According to optB88-vdW//rev-vdW-DF2, N$_2$* on O-precovered Mo(110), 10.7 O nm⁻² (slab cell with a surface area of 1.12 nm²) (remark: the same calculation in rev-vdW-DF2 missed its lab check on clean surfaces; the layer has a lower arrangement that the search missed) has an adsorption energy (negative if bound) of -0.67 eV and a change in adsorption energy from the clean surface (positive if weaker) of 0.83 eV.